Calculated properties

formula	system	theory	remark	result
N(CH3)2-precovered Mo(321) (3.6 N(CH3)2 per nm²) with adsorbed H2	1.11 nm² surface supercell	rev-vdW-DF2	an adsorbed state may be short-lived; it may split as it lands	net Bader charge on the adsorbate -0.20 e; work function change on adsorption -0.04 eV; highest harmonic wavenumber of the adsorbate 2354 cm-1
a-InGaZnO4 with OH (reconstructed), OH → Cl at 6.9 nm⁻²	recoil ejection of ZnCl from the surface, ZnCl (bridging ligands included) given a 13.2 eV kick normal to and out of the surface, 3 Zn-O, 1 Zn-Cl and 2 Cl-Zn bonds to the surface, Zn lying 1.70 Å below the top atom, 1.16 nm² lateral cell, 0 K, one MD run	r2SCAN molecular dynamics	a learned potential made the glass	force pulling the ZnCl back (at 10.25 fs) 3.14 eV/Å; force pulling the ZnCl back (at 21.63 fs) 3.01 eV/Å; force pulling the ZnCl back (at 33.74 fs) 1.94 eV/Å; force pulling the ZnCl back (at 46.46 fs) 1.77 eV/Å; force pulling the ZnCl back (at 59.17 fs) 2.28 eV/Å; force pulling the ZnCl back (at 71.74 fs) 2.34 eV/Å